Computed values

Crystal & System & Functional & Result \\
\hline
second intermediate in the aqueous cleavage of the Ge-Ge bond of Ge(OH)F2-GeH3 (a cluster model of germanium) by HF2⁻ & 3 further explicit waters, etchant at 1 mol/L, associative path; at this point: adduct & B3LYP-D4/C-PCM & Ge-Ge distance (bond to the leaving group) 2.452 Å \\
third transition state in the aqueous cleavage of the Ge-Ge bond of Ge(OH)3-GeH3 (a cluster model of germanium) by OH⁻ with N(CH3)4⁺ & 3 further explicit waters, etchant at 1 mol/L, its parts already together, associative path; at this point: H transfer & B3LYP-D4/C-PCM & Ge-Ge distance (bond to the leaving group) 4.170 Å; magnitude of the imaginary frequency 1405 cm-1 \\
intermediate in the aqueous oxidation of the Ge-Ge bond of GeH(GeH3)(OH)-GeH3 (a cluster model of germanium) by H2O2 with HF & 3 further explicit waters, etchant at 1 mol/L, its parts already together, multistep oxidation; at this point: adduct & B3LYP-D4/C-PCM & Ge-Ge distance (bond to the leaving group) 2.436 Å \\